Computed values

Crystal	Case	Method	Remark	Result
substitutional Al on the Si site with added H near the SiO2/Si(001) interface	at a depth of 3.6 Å in the Si from interface 1	HSE06	one site in one model; the passivant doesn't stay bonded at the defect	integrated spin density in charge state -2 0.00 Bohr magnetons
O vacancy near the interface of SiO2 on a Si0.5Ge0.5(001) layer strained to the Si lattice	a-SiO2 side, 5.6 Å from interface 1, site with 2 Si nearest neighbors	HSE06	one site in one model	integrated spin density in charge state 0 0.00 Bohr magnetons; shortest Si–Si internuclear distance across the vacancy with defect charge q = 0 2.52 Å